Compound & System & Theory & Remark & Result \\
\hline
RhCl2 + CH3Cl abstraction channel of the gas-phase RhCl3 + CH3 reaction & - & ωB97M-V//ωB97X-D3(BJ) & this method missed its lab check on activation energies; a ground state's spin is unsure & Δ‡H at 298 K (quartet path, vs. separated reactants) -55.3 kJ/mol \\
the gas-phase reaction Hf(tBu)(NMe2)3 → HfH(NMe2)3 + Me2C=CH2 & - & ωB97M-V//PBE0-D3(BJ) & not checked against measurements & ΔH^‡(298 K), single step 141.7 kJ/mol; ΔG‡ (298 K, 1 bar), one step 143 kJ/mol; ΔG‡ (500 K, 1 bar), one step 144 kJ/mol; ΔG‡ (700 K, 1 bar), one step 144 kJ/mol \\
gas-phase reaction Al(dmap)I2 → Al(CH3)I2 + CH3N(CH3)CH2CHO & dmap: 1-dimethylamino-2-propoxide & r2SCAN-D4//PBE0-D3(BJ) & the same calculation in ωB97M-V missed its lab check on main-group barriers; the saddle lies below the separated products & ΔH‡_298 (single step) 265.8 kJ/mol \\
gas-phase reaction B(OtBu)3 → B(OH)(OtBu)2 + Me2C=CH2 & - & ωB97M-V//PBE0-D3(BJ) & not checked against measurements & ΔH^‡(298 K), single step 240.1 kJ/mol; ΔG‡ (298 K, 1 bar), one step 231 kJ/mol; ΔG‡ (500 K, 1 bar), one step 225 kJ/mol; ΔG‡ (700 K, 1 bar), one step 220 kJ/mol \\
gas-phase reaction Ta(NEt2)5 → TaH(NEt2)4 + EtN=CHMe & - & ωB97M(2)//PBE0-D3(BJ) & not checked against measurements & ΔH^‡(298 K), single step 155.4 kJ/mol \\
gas-phase reaction Nb(N(CH3)2)5 → NbH(N(CH3)2)4 + CH3NCH2 & - & optB88-vdW//PBE0-D3(BJ) & the same calculation in ωB97M-V missed its lab check on main-group barriers; the saddle lies below the separated products & ΔH‡_298 (single step) 140.4 kJ/mol \\
gas-phase reaction Hf(MeCp)2(CH3)2 + SiH3OH → Hf(OSiH3)(MeCp)2(CH3) + CH4 & second reactant: a molecular model of a lone silanol, in its smallest model; surface modeled: silica & PW6B95-D3(BJ)//ωB97X-D3(BJ) & not checked against measurements & ΔH‡(298 K) relative to separated reactants on the singlet surface 2.5 kJ/mol \\
gas-phase silylation reaction CrO2Cl2 + Si2H6 → CrO2(SiH3)Cl + SiH3Cl & - & ωB97M-V//ωB97X-D3(BJ) & not checked against measurements & ΔH‡(298 K) relative to separated reactants on the singlet surface 137.1 kJ/mol \\
gas-phase reaction MoO2Br2 + cyclo[NHSiH2NHSiH2] → MoO2(cyclo[NSiH2NHSiH2])Br + HBr & second reactant: a molecular model of a silazane ring of two Si; surface modeled: silicon nitride & ωB97M-V//ωB97X-D3(BJ) & not checked against measurements; a structure keeps a stray imaginary mode & ΔH‡(298 K) relative to separated reactants on the singlet surface 50.9 kJ/mol \\
the gas-phase reaction SiCl(CH3)3 + SiH(OSiH3)3 → Si(CH3)3(Si(OSiH3)3) + HCl & second reactant: a molecular model of a hydride; surface modeled: silica & r2SCAN-D4//ωB97X-D3(BJ) & not checked against measurements & ΔH‡(298 K) relative to separated reactants on the singlet surface 206.6 kJ/mol \\
gas-phase reaction GeH3(tBu) → GeH4 + Me2C=CH2 & - & ωB97M-V//PBE0-D3(BJ) & not checked against measurements & ΔH^‡(298 K), single step 397.4 kJ/mol; ΔG‡ (298 K, 1 bar), one step 396 kJ/mol; ΔG‡ (500 K, 1 bar), one step 396 kJ/mol; ΔG‡ (700 K, 1 bar), one step 395 kJ/mol \\
the gas-phase reaction Si(NCO)4 + NH3 → Si(NCO)3(NH2) + HNCO & - & PBE0-D3(BJ) & not checked against measurements; the barrier from the reactants' complex may be much higher & Δ‡H (one step, 298 K, from separated reactants) 93.8 kJ/mol; activation entropy ΔS‡ at 298 K and 1 bar, elementary step, referenced to the isolated reactants -169 J/(mol K) \\
gas-phase silylation reaction MoO2F2 + Si2H6 → MoO2(SiH3)F + SiH3F & - & CCSD(T)//ωB97X-D3(BJ) & not checked against measurements; its basis overbinds saddles with such heavy atoms, so the barrier is probably too low & ΔH‡(298 K) relative to separated reactants on the singlet surface 121.9 kJ/mol \\
gas-phase reaction Hf(OMe)3(OiPr) → HfH(OMe)3 + Me2CO & - & ωB97M-V//PBE0-D3(BJ) & not checked against measurements; the saddle lies below the separated products & ΔH^‡(298 K), single step 176.6 kJ/mol; ΔG‡ (298 K, 1 bar), one step 181 kJ/mol; ΔG‡ (500 K, 1 bar), one step 181 kJ/mol; ΔG‡ (700 K, 1 bar), one step 181 kJ/mol \\
the gas-phase reaction CH3CH(OH)CH2NCH2 → CH2CHCH2NCH2 + H2O & - & r2SCAN+rVV10//PBE0-D3(BJ) & the same calculation in ωB97M-V missed its lab check on main-group barriers & ΔH‡_298 (single step) 255.1 kJ/mol \\
gas-phase reaction SiH3N(C(CH3)(NCH(CH3)2))(CH(CH3)2) → SiHN(C(CH3)(NCH(CH3)2))(CH(CH3)2) + H2 & - & PBE0-D3(BJ) & the same calculation in ωB97M-V missed its lab check on main-group barriers & ΔH‡_298 (single step) 213.3 kJ/mol; ΔS‡ at 298 K and 1 bar for one step -2 J/(mol K) \\
gas-phase reaction HfCp2Cl2 + cyclo[NHSiH2NHSiH2] → Hf(NHSiH2NHSiH2(cyclo[CHCHCHCHCH]))CpCl2 & second reactant: a molecular model of a silazane ring of two Si; surface modeled: silicon nitride & r2SCAN-D4//ωB97X-D3(BJ) & not checked against measurements; a structure keeps a stray imaginary mode & ΔH‡(298 K) relative to separated reactants on the singlet surface 84.2 kJ/mol \\
the gas-phase silylation MoOCl3 + SiHCl3 → MoO(SiCl3)Cl2 + HCl & - & PBE0-D3(BJ)//ωB97X-D3(BJ) & not checked against measurements & doublet TS enthalpy relative to isolated reactants (T = 298 K) 100.2 kJ/mol \\
ScCl3 + N2H4 → Sc(NH2NH)Cl2 + HCl (gas-phase protonolysis) & - & PW6B95-D3(BJ)//ωB97X-D3(BJ) & the same calculation in ωB97M-V missed its lab check on activation energies; the saddle lies below the separated products & ΔH‡(298 K) relative to separated reactants on the singlet surface -15.3 kJ/mol \\
the gas-phase reaction cyclo[CH(CH2CH3)CH2CH2CH2CH2CH2] → cyclo[C(CH2CH3)CH2CH2CH2CH2CH] + H2 & - & rev-vdW-DF2//ωB97M-V & the same calculation in ωB97M-V missed its lab check on main-group barriers & ΔH‡_298 (single step) 396.5 kJ/mol \\
gas-phase reaction Mo(OMe)4 → MoH(OMe)3 + HCHO & - & ωB97M(2)//PBE0-D3(BJ) & not checked against measurements; the saddle lies below the separated products; a ground state's spin is unsure; the products need a change of spin & ΔH^‡(298 K), single step 78.6 kJ/mol \\
InF2 + CH3F abstraction channel of the gas-phase InF3 + CH3 reaction & - & r2SCAN-D4//ωB97X-D3(BJ) & the same calculation in ωB97M-V missed its lab check on activation energies & doublet TS enthalpy relative to isolated reactants (T = 298 K) 36.6 kJ/mol \\
the gas-phase reaction SeH(iPr) → SeH2 + propene & - & PBE0-D3(BJ) & not checked against measurements & ΔH^‡(298 K), single step 228.3 kJ/mol; Δ‡S (one step, 298 K, 1 bar) 8 J/(mol K) \\
gas-phase reaction ZrCp(NMe2)3 + HF → ZrF(NMe2)3 + CpH & - & r2SCAN-D4//PBE0-D3(BJ) & not checked against measurements; the barrier from the reactants' complex may be much higher & Δ‡H (one step, 298 K, from separated reactants) 10.4 kJ/mol \\